formula & space group & system & theory & remark & result \\
\hline
2H-AlN & - & complex of Si incorporated on the Al sublattice and Zn incorporated on the Al sublattice, charge +1, spin 1/2, about C1 symmetry & PBEsol on HSE06 geometries & - & net spin on all the Al atoms 0.02 electrons; net spin on all the N atoms 0.92 electrons; net spin on all the Si atoms 0.00 electrons; net spin on all the Zn atoms 0.06 electrons \\
alpha-Al2O3 & R-3c & Ga on Al's site next to interstitial O, charge +1, spin 1/2, about C1 symmetry & r2SCAN on HSE06 geometries & - & net spin on all the Al atoms 0.00 electrons; net spin on all the Ga atoms 0.00 electrons; net spin on all the O atoms 1.00 electrons \\
bixbyite In2O3 & - & complex of Al incorporated on the In sublattice and N incorporated on the O sublattice, charge 0, spin 1/2, on the In site with 6 O at a mean 2.18 Å, about C1 symmetry & HSE & - & net spin on all the Al atoms -0.01 electrons; net spin on all the In atoms 0.01 electrons; net spin on all the N atoms 0.83 electrons; net spin on all the O atoms 0.17 electrons \\
HfZrO4 & Pc & Al on Zr's site next to interstitial H, polar orthorhombic phase, Hf and Zr in alternate (001) planes, charge -1, spin 1/2, about C1 symmetry & r2SCAN on HSE06 geometries & this charge is never the stable one & net spin on all the Al atoms 0.00 electrons; net spin on all the H atoms 0.01 electrons; net spin on all the Hf atoms 0.17 electrons; net spin on all the O atoms 0.31 electrons; net spin on all the Zr atoms 0.52 electrons \\
cubic Y2O3 & Ia-3, no. 206 & complex of Al incorporated on the Y sublattice and a vacant O site, charge +1, spin 1/2, on the Y site with 6 O at a mean 2.28 Å, about C1 symmetry & PBEsol on HSE06 geometries & - & net spin on all the Al atoms 0.03 electrons; net spin on all the O atoms 0.31 electrons; net spin on all the Y atoms 0.66 electrons \\